Calculated properties

Co2NiCdN [P4/mmm] | PBEsol | bulk modulus B0 206 GPa
AgBr6Cs2Lu [Fm-3m] | PBEsol | bulk modulus B0 27 GPa